Calculated properties

- Ir₂CsSi₂ [I4/mmm, tetragonal]: r2SCAN+rVV10 atomic volume 23.6 A^3/atom
- TiAgB [P-3m1]: r²SCAN E_form -0.52 eV atom⁻¹
- GaScTe₃ [Cmc2₁, orthorhombic], hydrogen interstitial defect (Hᵢ): r2SCAN+rVV10, against HSE06's band edges donor ionisation energy (EC − ED) 0.41 eV, acceptor energy level EA measured from the top of the valence band 0.50 eV, deepest defect transition level, from the nearer of the VBM and CBM 0.41 eV, E_f(H_i⁺, EF = E_VBM) 1.08 eV
- MoAl₃O₆ [R3, rhombohedral], (2-1-13) surface plane: r2SCAN+U specific surface energy 1.83 J/m²
- CdMgTe₂ [P-4m2, tetragonal]: r2SCAN+rVV10 calculated density 4.79 g cm⁻³, formation energy ΔEcp relative to the most competing phases 3 meV per atom, cohesive energy 2.81 eV atom⁻¹
- Ba3Bi2Se6 [C2/m]: the study of doping limits (r2SCAN+rVV10, against HSE06's band edges) EC − EF at the n-type doping limit -0.25 eV, p-type Fermi level limit above Ev 1.43 eV, larger of the n-type and p-type doping limits 1.43 eV
- half-Heusler ScPtSb [F-43m]: r²SCAN net magnetization 0.00 μB per atom
- HfMgAs₂ [Pnnm, orthorhombic]: r²SCAN calculated density 7.10 g cm⁻³, formation energy ΔEcp relative to the most competing phases 49 meV per atom, cohesive energy 4.37 eV atom⁻¹, DOS at the Fermi level 0.07 per eV per atom
- Ni8RuPt7 [P4/mmm]: r²SCAN maximum local moment m_max 1.68 μB, μ_0M_s 0.64 T, spin polarization ratio at the Fermi energy (absolute value) 60 %, E(lowest non-FM order) − E(FM) 28 meV per magnetic atom
- Nb₄TaCu₁₅S₂₀ [P-42m, tetragonal], (100) surface plane: r²SCAN (remark: may be polar) specific surface energy 0.60 J/m²
- chalcopyrite GaInP₂: r²SCAN bulk elastic modulus 77 GPa
- Sn₈Fe₉Mn₃ [R-3m, rhombohedral]: r²SCAN calculated density 7.91 g cm⁻³, formation energy ΔEcp relative to the most competing phases 63 meV per atom, cohesive energy 3.84 eV atom⁻¹, DOS at the Fermi level 0.50 per eV per atom
- Zr₆GeTa₂O₁₈ [C2/c, monoclinic]: r²SCAN calculated density 6.46 g cm⁻³, formation energy ΔEcp relative to the most competing phases 31 meV per atom
- Hg₂AgCsSi₂Te₆ [P-1, triclinic]: r2SCAN+rVV10 calculated density 5.78 g cm⁻³, formation energy ΔEcp relative to the most competing phases 35 meV per atom, cohesive energy 2.80 eV atom⁻¹
- ZnY₂Te₄ [Pnma, orthorhombic]: r2SCAN+rVV10 net magnetization 0.00 μB per atom
- RhScTe [P6₃mc, hexagonal]: r²SCAN calculated density 7.01 g cm⁻³, formation energy ΔEcp relative to the most competing phases 290 meV per atom, cohesive energy 4.82 eV atom⁻¹, DOS at the Fermi level 0.31 per eV per atom
- ZnYAsS [P3m1, trigonal]: HSE06 atomic volume 22.9 A^3/atom
- TlCoRhO4 [P21/m], (001) surface: r²SCAN specific surface energy 0.12 J/m²
- Zr₁₁HgPb₁₂O₃₆ [P1, triclinic], (01-1) surface plane: r²SCAN (remark: may be polar) specific surface energy 0.91 J/m²
- InAg₂La [Fm-3m, cubic]: r²SCAN calculated density 8.35 g cm⁻³, formation energy ΔEcp relative to the most competing phases 15 meV per atom, cohesive energy 3.42 eV atom⁻¹, DOS at the Fermi level 0.36 per eV per atom
- Ni₃Sm₃Sb₄ [I-43d, cubic], (310) surface plane, non-spin-polarized: r²SCAN specific surface energy 1.10 J/m²
- TcCuO₄ [Pbcn, orthorhombic], (130) surface plane: r2SCAN+U+rVV10 specific surface energy 0.40 J/m²
- Hf₂ScLiS₆ [P-31m, trigonal], neutral sulfur vacancy (VS), at the S-rich extreme: r²SCAN defect formation energy 4.22 eV
- Mo₂HfO₆ [P2₁/c, monoclinic]: r2SCAN+U calculated density 7.19 g cm⁻³, formation energy ΔEcp relative to the most competing phases 53 meV per atom